r²SCAN run on clean W(100) surface, one impact of a neutral 25 eV He atom, impacting along the normal, in-plane distances 1.46 Å and 1.59 Å from two uppermost W atoms, at 0 K (remark: not checked against measurements; one trajectory, not a mean; too near zero to tell its sign) finished: E(relaxed slab) + E(departed species at rest) − E(initial slab) − E(free projectile) = -0.11 eV
r2SCAN+rVV10 on r2SCAN geometries run on GaN(0001) carrying 3 Cl per 4 outermost Ga, one impact of a neutral 25 eV Xe atom, along the normal, straight-in line passing 1.42 Å from Cl (z = +1.8 Å) and 0.16 Å from Ga (z = −0.1 Å), z from the top, slab at 0 K (remark: not checked against measurements; one trajectory, not a mean; too near zero to tell its sign) finished: E(relaxed slab) + E(departed species at rest) − E(initial slab) − E(free projectile) = 0.00 eV
PBEsol on r2SCAN geometries run on rearranged amorphous Si3N4 with F and NH, one impact of a neutral 35 eV Ar atom, normal incidence, aim point 0.1 Å from the highest-lying Si, line–atom distances 0.69 Å (F, 0.6 Å above top) and 0.10 Å (Si, 0.8 Å below top), 0 K slab (remark: not checked against measurements; a longer run might end differently; one trajectory, not a mean; a learned potential made the glass) finished: E(relaxed slab) + E(departed species at rest) − E(initial slab) − E(free projectile) = 2.29 eV
r²SCAN run on pristine TiN(100), one impact of a neutral 25 eV F atom, normal incidence, impact line 1.08 Å from a top N atom and 1.12 Å from a Ti atom 0.2 Å below the top, slab at 0 K (remark: not checked against measurements; one trajectory, not a mean) finished: long-term energy change, relaxed F-bearing slab and sputtered species at rest, relative to the intact slab plus the free F projectile = -5.39 eV